DFT results

| compound | case | theory | remark | core-level Zr 3d5/2 binding-energy shift (relative to Zr bonded to 4 N in gaseous Zr(NMe2)4) [eV] | initial-state part of the Zr 3d5/2 shift (relative to Zr bonded to 4 N in gaseous Zr(NMe2)4) [eV] | final-state (screening) part of the Zr 3d5/2 shift (relative to Zr bonded to 4 N in gaseous Zr(NMe2)4) [eV] |
|---|---|---|---|---|---|---|
| pristine (-111) facet of m-ZrO2 | Zr atom (bonded to 4 N, and to 2 O of the surface) of intact adsorbed Zr(NMe2)4, coverage 0.75 × 10¹⁴ cm⁻² | r2SCAN ΔSCF on r2SCAN+rVV10 geometries | not checked against measurements; at best metastable, as a reacted form is lower; less sure for a transition metal in a compound | 0.43 | 1.33 | -0.90 |